| Crystal | Space group | Theory | Result |
|---|---|---|---|
| SnAg4Sb | P4mm, No. 99 | MACE-MPA-0 (machine-learned potential) | elastic constant C44 8.74 GPa; Poisson's ratio (Hill average) 0.400; longitudinal speed of sound in a polycrystal 2.970 km/s; transverse speed of sound in a polycrystal 1.215 km/s; elastic Debye temperature 147.2 K |
| Sn3Fe2Mn | Cmmm, No. 65 | r2SCAN | lattice constant a 5.331 Å; lattice constant b 9.344 Å; lattice constant c 4.524 Å; density 7.705 g/cm³; mean distance to the nearest neighbour 2.688 Å; mean distance from Sn to its 6 nearest neighbours 2.721 Å |
| AlInCuLiTe4 | I-4, No. 82 | HSE06 | calculated band gap 2.15 eV |
| AlTlCu2S4 | I-4, No. 82 | r²SCAN+SOC | formation energy -0.65 eV per atom |